Simulation summary

orthorhombic LiAu(OH)2 (Pccm, No. 49)
functional: HSE06
calculated smallest direct gap: 2.18 eV

orthorhombic SrAcAlO4 (Cmcm, No. 63)
functional: r²SCAN
calculated smallest direct gap: 3.87 eV

orthorhombic HfO(SO4) (Cmcm, No. 63)
functional: r2SCAN+D4
calculated smallest direct gap: 4.89 eV

orthorhombic NbVO5 (Cmcm, No. 63)
functional: HSE06
calculated smallest direct gap: 3.37 eV

orthorhombic Li2GeSe3 (Cmc2_1, No. 36)
functional: HSE06
calculated smallest direct gap: 2.88 eV

orthorhombic RbNbB2O6 (Pmn2_1, No. 31)
functional: r²SCAN
calculated smallest direct gap: 4.00 eV

tetragonal Ba2CuScO4 (P4/mmm, No. 123)
functional: HSE06
calculated smallest direct gap: 3.53 eV

monoclinic SBrCl3 (Pc, No. 7)
functional: HSE06
calculated smallest direct gap: 3.09 eV

cubic KCdSb (P2_13, No. 198)
functional: HSE06
calculated smallest direct gap: 1.47 eV

orthorhombic RbCdScTe3 (Cmcm, No. 63)
functional: HSE06
calculated smallest direct gap: 1.85 eV

hexagonal KMg(SO4)F (P6_3, No. 173)
functional: r²SCAN
calculated smallest direct gap: 6.40 eV

orthorhombic LiNbO3 (Pnma, No. 62)
functional: HSE06
calculated smallest direct gap: 4.07 eV
density: 4.67 g/cm3
formation energy with respect to competing phases: 40 meV/atom
experiment: LiNbO3 (R3c): smallest direct gap = 3.9 eV (single crystal, 298 K, direct transition), density = 4.635 g/cm³ (single crystal, 298 K, stoichiometric composition)